[r²SCAN+SOC] Li2BaMg2Si2 [R-3m], r2SCAN structure (remark: its Fermi surface is small, so slight doping could change this greatly; it has a gap, or nearly one, in some functional, so may be no metal): ⟨v_F⟩ = 2.71 ×10⁵ m/s